Computed values

| formula | symmetry | method | volume per atom [Å³ per atom] |
|---|---|---|---|
| In2AlP3 | Cmc21, #36 | DFT (r2SCAN) | 23.9 |